DFT results

DFT-HSE06 predicts that a sulfur–hydrogen defect pair (S_As–H_i) in zinc-blende gallium arsenide (charge +1, spin 1/2, about C3v symmetry, nucleus: S with 1 H at 1.60 Å and 3 Ga at 2.45 Å, part of the defect and with the most spin) (remark: this charge is never the stable one) has a ³³S quadrupolar coupling constant CQ of -4.53 MHz, an EFG asymmetry parameter η of 0.00, a local spin population from Voronoi analysis of 0.329 electrons, an integrated s spin density inside the atomic PAW sphere of 0.020 electrons, a PAW-sphere p spin population of the atom of 0.205 electrons and an atomic d spin population ρd (PAW sphere) of 0.004 electrons.